First-principles data

According to r²SCAN+U, LiFeP$_{2}$O$_{7}$ [P2$_{1}$, #4] has a D$_{calc}$ of 3.05 g/cc and an energy above the convex hull of competing phases of -26 meV atom⁻¹. According to r²SCAN+rVV10, Na3Ni5O10Br2 [P1] has a D$_{calc}$ of 3.93 g/cc and a cohesive energy of 4.18 eV/atom. At the r²SCAN+U level, Ba$_{2}$FeO$_{3}$ [P1, #1] shows a D$_{calc}$ of 5.69 g/cc and an energy above the convex hull of competing phases of 159 meV atom⁻¹. Experimentally, Nb (Im-3m) has a density of 8.57 g/cm³ (cubic, 298 K) and a cohesive energy of 7.57 eV per atom (tabulated as surface binding energy, taken equal to cohesive energy). At the GGA-PBE level, bcc Nb shows a D$_{calc}$ of 8.51 g/cc, an energy above the convex hull of competing phases of -1 meV atom⁻¹, a cohesive energy of 6.99 eV/atom and a total density of states (TDOS) at E$_{F}$ of 1.51 per eV per atom. According to r²SCAN+rVV10, CaV$_{2}$O$_{6}$ [C2/c, #15] has a D$_{calc}$ of 3.72 g/cc, an energy above the convex hull of competing phases of 42 meV atom⁻¹ and a cohesive energy of 6.05 eV/atom. At the r²SCAN+U level, Mn5CrO8 [C2/m] shows a D$_{calc}$ of 4.86 g/cc. According to r²SCAN+rVV10, CsVS$_{2}$ [Immm, #71] has a D$_{calc}$ of 3.47 g/cc and a cohesive energy of 4.32 eV/atom. According to r²SCAN, Mn$_{2}$WN$_{4}$ [Fd$\bar{3}$m, #227] has a D$_{calc}$ of 7.76 g/cc, a cohesive energy of 5.26 eV/atom and a total density of states (TDOS) at E$_{F}$ of 0.331 per eV per atom.